Computed values

We ran PET-MAD-S 1.6 (machine-learned potential) on CGe2Pb3 [Cm, monoclinic] and found that its formation energy is 0.7 eV per atom.
When InTe [P6_3/mmc, hexagonal] is calculated with LDA, the formation energy is -0.2 eV per atom. Measurements on InTe (I4/mcm) find a formation enthalpy of -17.2 kcal/mol (298 K).
We ran SevenNet-0 (machine-learned potential) on Cu2O4PbSi [Pmmm, orthorhombic] (remark: doubtful: it includes the strain energy of another functional's geometry) and found that its formation energy is -0.9 eV per atom.
We ran GGA-PBE on CoFeSi [Pnma, orthorhombic] and found that its formation energy is -0.4 eV per atom.